DFT results

TiZr5N6 in C2/m / r2SCAN meta-GGA / net moment 0.00 μB/atom
MgBa2Ge2O7 in P-42_1m / r2SCAN+rVV10 / elongation of the equilibrium shape 1 / flatness of the equilibrium shape 1.236 / share of the equilibrium shape on its main form of face 33 % / mean surface energy of the equilibrium shape 1.10 J/m² / formation energy of a 5 nm particle -2.507 eV per atom / sphericity of the equilibrium shape 0.95